Computed values

An Al$_{\mathrm{i}}^{×}$ center in tetragonal Zr$_2$AgAl in #123 (simulation box of 32 atoms) was studied in hybrid DFT (HSE06), where its density of states within about 0.4 eV of the Fermi level equals 0.582 states/eV per atom. Within r2SCAN+D4, a F$_{\mathrm{O}}$ center (site 4 of 4) in monoclinic LaBiO$_4$ in #14 (1 of 16 replaced) (remark: doubtful) is found to have a net spin moment of the cell of 0.500 μB and a largest spin moment on one atom of 0.073 μB. Within DD-RSH-CAM, a Bi$_{\mathrm{S}}$ center (site 3 of 3) in monoclinic HfS$_3$ in #11 (1 of 24 replaced) is found to have a calculated gap between filled and empty levels of 0.781 eV, a net spin moment of the cell of 1 μB and a largest spin moment on one atom of 0.291 μB. Within AM05, rhombohedral Hf$_3$ZrSe$_4$H$_8$ in #160 (remark: doubtful: the gap is so narrow that the bands may be inverted) is found to have a hole mass (harmonic mean over directions) of 0.051 m_e. Within optB88-vdW, the (11-20) surface of trigonal HfTi$_2$MoN$_4$ in #164 (slab thickness = 7.3 Å) is found to have a work function of 3.77 eV. Within HISS, a thin film exposing the (100) face of CoPt$_2$Ni (thickness ≈ 9 Å, indexed as {110} in the underlying tetragonal cell, Sn substituted for the outermost Pt) is found to have a calculated band gap of 0.00 eV. A Pb$_{\mathrm{Ge}}$ center in tetragonal Au$_3$Cu$_2$Ge in #123 (1 of 4 replaced) was studied in hybrid DFT (HSE06), where its density of states within about 0.4 eV of the Fermi level equals 0.270 states/eV per atom. An Y$_{\mathrm{Sn}}^{×}$ center (site 2 of 2) in tetragonal Y$_8$Sn$_5$Bi in #82 (simulation box of 28 atoms) was studied in DFT (r2SCAN), where its density of states within about 0.4 eV of the Fermi level equals 0.706 states/eV per atom.